Simulation summary

Within WC, the copper hafnium fluoride CuHfF₆ in P1̄ (sheared by +4.5% between the [100] and [010] axes) is found to have a density of states within about 0.2 eV of the Fermi energy of 0.791 states/eV per atom. Within rev-vdW-DF2, TaMoSe₂Te₂ in P3m1 (+1.2% equibiaxial strain in (0001)) is found to have a volume of 24 Å³/atom.